HgIn2Te4 (space group I-42m)
functional: r²SCAN+rVV10
total magnetic moment per atom: 0.00 μB/atom

GdCo2B2 (space group I4/mmm)
functional: r2SCAN
remark: the magnetic order is undecided
total magnetic moment per atom: 1.42 μB/atom
experiment: saturation moment per atom = 1.4 μB (single crystal)

Sc₈O₁₁ (space group P1̄)
functional: r2SCAN
total magnetic moment per atom: 0.00 μB/atom

FeIn₂GaSe₄ (space group P1)
functional: r²SCAN+rVV10
total magnetic moment per atom: 0.00 μB/atom

MgTiNi₂Sb₂ (space group I4̄2d)
functional: r²SCAN+rVV10
total magnetic moment per atom: 0.00 μB/atom

Sr5Cu6ThO12 (space group C2/m)
functional: r²SCAN+rVV10
total magnetic moment per atom: 0.00 μB/atom

SrRh₄Ga₆ (space group P6̄m2)
functional: r2SCAN
total magnetic moment per atom: 0.00 μB/atom

Mg₂VN₃ (space group Cmc2₁)
functional: r2SCAN
total magnetic moment per atom: 0.00 μB/atom

LiSn₃Se₄ (space group Pm3̄m)
functional: r²SCAN+rVV10
total magnetic moment per atom: 0.00 μB/atom

MoNiP2 (space group P63/mmc)
functional: PBEsol
total magnetic moment per atom: 0.00 μB/atom

PdIn (space group P6/mmm)
functional: r²SCAN+rVV10
total magnetic moment per atom: 0.00 μB/atom

Ni₂GaSi₃ (space group P4̄m2)
functional: r2SCAN
total magnetic moment per atom: 0.00 μB/atom